A (100) film of SrPd₂Si₂ (t ≈ 8 Å, outermost Pd atoms replaced with Pt) was studied in DFT-PBEsol, where its DOS near E_F (about ±0.2 eV) equals 0.436 states/eV per atom. Within vdW-DF2, Sr₂O₅I(001) in C2 (11.3 Å thick film) is found to have a DOS near E_F (about ±0.2 eV) of 0.474 states/eV per atom.